When a surface Zn atom (bonded to 3 O, and to Cl of the adsorbate; 0.1 Å above the adsorbate-free surface's top heavy atom; one of 3 alike) beside the adsorbed product of the step TiCl3* → TiCl2* + Cl* (earlier: TiCl4 dissociates at its bond to Cl) on clean wurtzite ZnO(101̄0) (coverage 0.75 per nm²) is calculated with HSE06 ΔSCF on r2SCAN+rVV10 geometries (remark: its lab check passed, but had no case like this; the product may have lower forms), the Zn 2p3/2 binding energy shift relative to the substrate peak is 0.64 eV.

We ran HISS on H interstitial in amorphous Al-Sn-Zn-O (Al:Sn:Zn = 1:2:4) (Fermi level at the conduction band minimum, against ½H2) (remark: a learned potential made the glass; not checked against measurements) and found that its σ of the defect formation energy E^f over all sampled sites for q = +1 is 0.36 eV and its width (standard deviation) of the distribution of formation energies over sites for charge -1 (hydride centers only at -1) is 0.41 eV.

When a C atom (in a molecule with no bond to the surface; bonded to 3 F and C; one of 2 alike) of intact adsorbed hexafluoroacetylacetone (enol) on amorphous Si₃N₄ surface with 4.3 NH₂ and 4.3 NH groups per nm² (coverage 0.86 per nm²) is calculated with r2SCAN ΔSCF on r2SCAN+rVV10 geometries (remark: its lab check passed, but had no case like this; one small patch, and a learned potential made the glass; the surface is metastable, as it has a lower form; at best metastable, as a reacted form is lower; less sure, as electrons probably drifted into a level that the hole pulls down), the BE(C 1s) relative to E_vac of the surface prior to adsorption (single-line experimental calibration) is 296.86 eV.

We ran optB88-vdW//rev-vdW-DF2 on Si₂H₆* dissociation to 2 SiH₃* on the Si termination of TaSi₂(101̄2), precovered with 11.8 Si per nm² (1.53 nm² cell) (remark: the same calculation in rev-vdW-DF2 missed its lab check on clean surfaces' barriers) and found that its forward activation barrier from the adsorbed reactant is 1.13 eV, its Ea,rev (from separately adsorbed products) is 2.39 eV and its ETS − E(gas-phase reactant) is 0.57 eV.

When a surface Hf atom (bonded to 6 O, and to Cl of the adsorbate; 1.1 Å below the adsorbate-free surface's top heavy atom) beside reacted AlCl3 (split into AlCl2 (on Hf and O) and Cl (on Hf)) on bare m-HfO₂(001) surface (coverage 0.95 per nm²) is calculated with r2SCAN ΔSCF on r2SCAN+rVV10 geometries (remark: its lab check passed, but had no case like this; the surface is metastable, as it has a lower form; other products may be lower; less sure for a transition metal in a compound), the Hf 4f7/2 binding energy shift relative to the substrate peak is 0.15 eV, the Hf 4f7/2 BE shift from the substrate line (initial-state part only) is 0.05 eV and the ΔBE_final(Hf 4f7/2) vs. substrate peak is 0.10 eV.

When the reaction C2H4* → 2 CH2* on Si-terminated PtSi(011) (axes b < a < c) precovered with 15.8 Si per nm² (1.58 nm² cell) is calculated with rev-vdW-DF2 (remark: the barrier may be too high, as the path starts above the reactants' lowest state; the surface itself rearranges; the search may have missed a lower arrangement of the layer), the carbon–carbon distance in the transition structure (bond being broken) is 2.32 angstrom, the magnitude of the imaginary vibrational wavenumber at the saddle point, slab kept rigid is 315 cm-1, the Bader charge on the adsorbate in the transition state (net) is -1.62 e and the E_ZPE(TS) − E_ZPE(IS) is -0.14 eV.

When a Mn_Cd center in zinc-blende CdTe (#216) is calculated with DD-RSH-CAM, the nearest-neighbor Mn-Te distance (charge state 0) is 2.79 angstrom and the off-centre displacement of the Mn atom at charge 0 is 0.04 angstrom.

When gaseous GaBr3(SMe2) (name: tribromo(dimethyl sulfide)gallium) is calculated with binary-encounter-Bethe (BEB) theory on G0W0 levels//ωB97X-D3(BJ) (remark: not checked against measurements), the total ionisation cross section σ_ion for 12 eV electrons is 1.56 Å², the total ionisation cross section σ_ion for 15 eV electrons is 5.36 Å², the total ionisation cross section σ_ion for 20 eV electrons is 11.5 Å², the total ionisation cross section σ_ion for 30 eV electrons is 19.3 Å², the total ionisation cross section σ_ion for 50 eV electrons is 24.8 Å² and the total ionisation cross section σ_ion for 70 eV electrons is 25.3 Å².